Formula, Symmetry, Theory, Longest center-to-vertex distance in the Tl coordination polyhedron [angstrom]
As1 Se4 Tl3 Zn1, P1, DFT-HSE06, 2.719